At the PBEsol on HSE06 geometries level, the Fe–Sn complex (Fe_Ga–Sn_Ga) in wurtzite GaN (P6_3mc) (charge 0, spin 2, about Cs symmetry, nucleus: Ga with 4 N at 1.91 to 1.96 Å, 3.13 Å from the atom with the most spin, mean of 2 alike) shows a ⁶⁹Ga quadrupolar coupling constant C_Q of -8.84 MHz and a local spin population from Voronoi analysis of 0.013 electrons.

At the DFT-HSE06 level, the Be–Ti complex (Be_Ga–Ti_Ga) in monoclinic Ga2O3 (charge +1, spin 1/2, on the Ga site with 4 O at a mean 1.84 Å and the Ga site with 6 O at a mean 2.00 Å, about Cs symmetry, nucleus: Ga with 6 O at 1.91 to 2.10 Å, 2.1 Å from the atom with the most spin, mean of 2 alike) shows a ⁶⁹Ga quadrupolar coupling constant C_Q of 20.7 MHz, an asymmetry parameter of the electric-field-gradient (EFG) tensor of 0.18, a local spin population from Voronoi analysis of -0.006 electrons, a l = 0 projected spin population in the atom's PAW sphere of -0.003 electrons, a p-orbital spin population in the atom's PAW sphere of -0.006 electrons and an atomic d spin population ρ_d (PAW sphere) of -0.001 electrons.